| Crystal | Symmetry | Method | Mean atomic volume [Å^3/atom] |
|---|---|---|---|
| MnRu2As | Fm-3m | HISS | 13.3 |